Calculated properties

According to DFT (r2SCAN), the (100) surface of ScCo3C (Pm-3m) (ending in ScCo over Co2C and, on the other side, ending in Co2C over ScCo) has a mean surface excess energy per unit area of 2.23 J m-2 and a half the trace of the mean surface stress tensor (tensile positive) of 3.4 N/m.
At the DFT (r2SCAN) level, a random alloy of TaVGaC (P63/mmc) shows a ΔHf of -0.6 eV/atom.
According to DFT (r2SCAN), Mg2Ir5SiB2(110) (#127) (terminated by a half layer of Si over 2 Ir) has a work function φ of 4.6 eV.
According to hybrid DFT (HSE06), the point defect Va_N in hafnium nitride (Hf3N4) (#12) (site 4i at 0.15 0 0.34) (remark: further charges may be stable) has a (2+/3+) CTL above the VBM of 1.27 eV and a (2+/3+) CTL below the CBM of 0.62 eV.
According to r²SCAN with HSE06 band edges, the point defect Va_Sb in half-Heusler TiCoSb (in the growth that favours it most) has a defect formation energy at the valence band maximum (q = +1) of 4.00 eV.
At the DFT (r2SCAN) level, Ho2Zn(SO4)2(TeO3)2(011) (#2) (terminated by O over a half layer of S2O2, O, O and Ho) shows an out-of-plane displacement of outer oxygen atoms (positive away from the slab centre) of -0.11 Å.
At the DFT (r2SCAN) level, a (112) slab of barium palladium fluoride (BaPdF4) (#140) (terminated by F over 2 F) shows an E_surf of 0.6 J m-2.
At the r²SCAN+rVV10 level, the random-alloy phase of InxCo1−xSb (x = 0.938) (#216) shows a mean absolute spin magnetic moment within Co atomic spheres of 2.05 μB.